| formula | space group | system | experiment | method | result |
|---|---|---|---|---|---|
| LiYPt₂As₂ | P6₃/mmc, no. 194 | - | - | DFT-r2SCAN | theoretical energy band gap 0.0 eV |
| LaIrP | I41md | - | superconducting temperature = 5.3 K | isotropic Eliashberg theory in PBEsol | Tc (isotropic Migdal–Eliashberg) 5.8 K |
| Na2CeP2 | P-3m1 | temperature: 600, doping: 21 | - | a relaxation time of 10 fs in r2SCAN with spin-orbit coupling | maximum n-type power factor at 600 K (τ = 10 fs) 5.0 μW/(cm K²); peak thermoelectric power factor (PF) for holes at 600 K with a constant relaxation time of 10 fs 67.0 μW/(cm K²) |
| Y₂CoRhB₄ | Pmn2₁, no. 31 | - | - | DFT-r2SCAN | volume per atom 12 Å^3/atom |
| Se₂Cl₂ | Pcca, no. 54 | - | - | r2SCAN+D4 | density 3.26 g/cm³; decomposition energy ΔEd (compound minus competing phases) 48 meV/atom |
| Tl₃SeCl | R3c, no. 161 | - | - | r2SCAN+rVV10 | density 7.19 g/cm³; cohesive energy 2.79 eV atom⁻¹ |
| Na₂MgSnTe₄ | I4̄, no. 82 | - | - | DD-r2SCANH with spin-orbit coupling | Eg^dir − Eg (DD-r2SCANH) 0.27 eV |
| D019 YAl₃ | - | - | - | DFT-r2SCAN | logarithmic average phonon frequency ω_log 22.9 meV; electron–phonon coupling constant times mean square phonon energy in r2SCAN 213 meV² |
| LiCu₃S₈ | R3̄, no. 148 | wavelength: 633, thickness: 10 | - | DFT-PBEsol | lowest principal plasma energy 3.49 eV; principal plasma energy ratio ħω_p,mid/ħω_p,max 1; spectral reflectance at 633 nm 12 %; plasmonic figure of merit −ε′/ε″ at 633 nm 0.00; lightness index L* 48; redness (a*) -2 |
| Ta₃Co₂Ru₄B₆ | P1, no. 1 | - | - | DFT-r2SCAN | formation energy -0.5 eV atom⁻¹ |
| Hf₂Nb₃H | I4̄m2, no. 119 | - | - | anisotropic Eliashberg theory in PBEsol | Tc obtained by solving the anisotropic Eliashberg equations 8.8 K |
| PdPb | P6₃/mmc, no. 194 | - | - | DFT-r2SCAN | formation energy -0.3 eV atom⁻¹ |
| TiAl3-type Pd₃In | I4/mmm, no. 139 | - | - | DFT-PBEsol | electrical resistivity at 300 K 5 micro-ohm cm |
| AlIBr₂ | Cm, no. 8 | - | - | rev-vdW-DF2 | magnetization M 0.0 μB/atom |
| BiCuHgSe₃ | Pc, no. 7 | - | - | r2SCAN with spin-orbit coupling | r²SCAN single-axis weight of the spin polarisation at the bottom of the conduction band 77 %; conduction-band-edge spin splitting calculated with r²SCAN 30 meV; r2SCAN share of the spin texture along one axis near the VBM 98 %; r2SCAN spin splitting at the valence band maximum 12 meV; r²SCAN valence-band split-off gap Δso 0.340 eV |
| Bi2OS2 | P4/nmm | - | - | r2SCAN+D4 | density 7.60 g/cm³; decomposition energy ΔEd (compound minus competing phases) -7 meV/atom |